At the r²SCAN+rVV10 level, GaNaK2As2 (space group No. 72) shows a one-dimensional r.m.s. amplitude of vibration of potassium atoms at 0 K of 0.067 Å, a one-dimensional r.m.s. amplitude of vibration of sodium atoms at 0 K of 0.068 Å, a one-dimensional r.m.s. amplitude of vibration of gallium atoms at 0 K of 0.045 Å and a one-dimensional r.m.s. amplitude of vibration of arsenic atoms at 0 K of 0.046 Å.

According to r²SCAN+U, CrCoSbO6 (space group No. 102) has a one-dimensional r.m.s. amplitude of vibration of cobalt atoms at 0 K of 0.032 Å, a one-dimensional r.m.s. amplitude of vibration of chromium atoms at 0 K of 0.034 Å, a one-dimensional r.m.s. amplitude of vibration of antimony atoms at 0 K of 0.028 Å and a one-dimensional r.m.s. amplitude of vibration of oxygen atoms at 0 K of 0.051 Å.

According to r²SCAN+U, Cr2S3O12 (space group No. 148) has a one-dimensional r.m.s. amplitude of vibration of chromium atoms at 0 K of 0.038 Å, a one-dimensional r.m.s. amplitude of vibration of sulfur atoms at 0 K of 0.039 Å and a one-dimensional r.m.s. amplitude of vibration of oxygen atoms at 0 K of 0.060 Å.

According to r²SCAN+rVV10, SnMn2S6 (space group No. 12) has a one-dimensional r.m.s. amplitude of vibration of manganese atoms at 0 K of 0.043 Å, a one-dimensional r.m.s. amplitude of vibration of tin atoms at 0 K of 0.039 Å and a one-dimensional r.m.s. amplitude of vibration of sulfur atoms at 0 K of 0.050 Å.

According to r²SCAN+U, VO2 (space group No. 2) has a one-dimensional r.m.s. amplitude of vibration of vanadium atoms at 0 K of 0.039 Å and a one-dimensional r.m.s. amplitude of vibration of oxygen atoms at 0 K of 0.056 Å.

At the r²SCAN+rVV10 level, TaCu3Te4 (space group No. 215) shows a one-dimensional r.m.s. amplitude of vibration of copper atoms at 0 K of 0.049 Å, a one-dimensional r.m.s. amplitude of vibration of tantalum atoms at 0 K of 0.031 Å and a one-dimensional r.m.s. amplitude of vibration of tellurium atoms at 0 K of 0.038 Å.

According to r2SCAN, ScTiN2 (space group R-3m) has a one-dimensional r.m.s. amplitude of vibration of scandium atoms at 0 K of 0.037 Å, a one-dimensional r.m.s. amplitude of vibration of titanium atoms at 0 K of 0.039 Å and a one-dimensional r.m.s. amplitude of vibration of nitrogen atoms at 0 K of 0.050 Å.

According to r²SCAN+rVV10, CaGaAlSe4 (space group P4/nbm) has a one-dimensional r.m.s. amplitude of vibration of calcium atoms at 0 K of 0.061 Å, a one-dimensional r.m.s. amplitude of vibration of gallium atoms at 0 K of 0.043 Å, a one-dimensional r.m.s. amplitude of vibration of aluminum atoms at 0 K of 0.053 Å and a one-dimensional r.m.s. amplitude of vibration of selenium atoms at 0 K of 0.044 Å.